Calculated properties

optB88-vdW gives ordered Au2Sn0.5Si0.25Ge0.25Sb [C2/m] (remark: doubtful: it includes the strain energy of another functional's geometry) an energy relative to the composition-weighted average of Au4SnGeSb2 and Au4SnSiSb2 in their Imma forms of -0.012 meV/atom.